Computed values

Calculations on MoP (#187) ((10-10) plane strained biaxially by +2%) with DFT (r2SCAN) yield a lowest optical-branch frequency at the BZ center (negative for an imaginary mode) of 372.5 cm^-1.
With DFT (PBE), we obtain for ZrGe2SiO8 (#10) a relative energy vs. Pmmm ordering of -23.86 meV atom⁻¹.